1. Co(0001) with adsorbed WCl6 and no other surface species or termination layer, non-dissociative adsorption, θ = 1.19 nm⁻²: r2SCAN+rVV10 (remark: partly dissociated, with a bond stretched by over 18%; at best metastable, as a reacted form is lower in r2SCAN+rVV10) shortest bond from adsorbate Cl to surface Co 2.31 Å, largest change in W-Cl bond length on adsorption 0.509 Å
2. HCl adsorbed on Co/Si-terminated CoSi(100): rev-vdW-DF2 shortest bond from adsorbate Cl to surface Co 2.37 Å, Cl-H bond length within the adsorbate 1.30 Å